First-principles data

- an extra Ru atom in amorphous La2Si2O7, charge +4, Fermi level at mid-gap, mean over cells' lowest sites: r2SCAN+rVV10 on r2SCAN geometries (remark: not checked against measurements; a learned potential made the glass) insertion energy relative to bulk Ru 4.75 eV, E_sol (ref. free Ru atom) -1.92 eV
- polar o-Hf0.5Zr0.5O2 with 6.25% of the cations replaced by Gd and 1.56% of the O sites left vacant as compensation, in-plane lattice fixed to the polar phase's (111) plane at +3% biaxial strain, most stable orientation of this phase, one Hf15Zr15Gd2O63 special quasirandom structure: r2SCAN+rVV10 (remark: not checked against measurements) energy relative to the polar orthorhombic Pca2_1 film 0.0 meV per formula unit
- free-standing (001) slab of tetragonal (P42/nmc) Hf0.5Zr0.5O2 with 6 cation layers, cations ordered in alternating Hf and Zr planes, 2 HCl added to each face of the 26 Å² surface cell, Miller indices for a 3.6 × 3.6 × 5.2 Å cell: one-shot HSE06 on r2SCAN+rVV10 orbitals and geometries (remark: not checked against measurements; sensitive to the arrangement of H; the k-mesh can miss a band edge) depth of the bulk conduction band minimum below the mean vacuum level of the two faces 3.90 eV
- N occupying the oxygen site in a-InGaZnO4 cooled from the melt at 3 K/ps, oxygen site, original nearest neighbors: Zn 1.98 Å, In 2.15 Å, In 2.17 Å, In 2.19 Å: HISS (remark: a learned potential made the glass; not checked against measurements, and a related check on crystals missed; a single hole may be bound too weakly; one site in one model) effective correlation energy U_eff 0.29 eV
- the gas-phase ion-pair formation e⁻ + SnH2Br2 → SnH2Br⁺ + Br⁻ + e⁻: B2GP-PLYP-D3(BJ)//ωB97X-D3(BJ) (remark: not checked against measurements) thermodynamic threshold energy at 0 K 7.77 eV
- cyclo[CH2CH2CH2CHCH]* → cyclo[CH2CH2CHCHCH]* + H* on Ru(0001): optB88-vdW//rev-vdW-DF2 (remark: the same calculation in rev-vdW-DF2 missed its lab check) Ea from the adsorbed reactant 0.29 eV, apparent activation barrier, referenced to the gas-phase reactant -1.11 eV
- HfBr4 on Mo(110) with one threefold-hollow O per two surface Mo atoms in a (2×1) arrangement, undissociated, 0.89 molecules/nm²: r2SCAN+rVV10 (remark: partly dissociated, with a bond stretched by over 18%) surface deformation energy 0.76 eV, molecular deformation energy on adsorption 2.87 eV, interaction term of the adsorption energy, with adsorbate and surface in their deformed geometries -6.81 eV, nonlocal dispersion component of E_ads -0.94 eV, change in zero-point energy upon adsorption 0.02 eV, highest harmonic ν̃ of the adsorbate 254 cm-1
- aqueous cleavage of the Si-O bond of SiH2(SiH3)-OH (a cluster model of silicon) by HF2⁻, 3 added explicit waters, c(etchant) = 1 mol/L, along the associative path: r2SCAN-D4/SMD//B3LYP-D4 (remark: this method missed its lab check; the change with temperature is unreliable) lg(k/s⁻¹) per bond from Eyring theory at 80 °C and c(etchant) = 1 mol/L 4.3